First-principles data

Q: What does r2SCAN give for ScGe3 (Cmcm) (face: (0 1 0))?
A: The share of the equilibrium shape on {010} is 7 %.